Computed values

compound; symmetry; system; functional; mean density of states in a window of roughly ±0.2 eV centred on E_F [states/eV per atom]; mean Fermi velocity ⟨v_F⟩ [10⁵ m/s]
CoGe; P63/mmc; started as P63/mmc; HSE06; 0.309; 7.831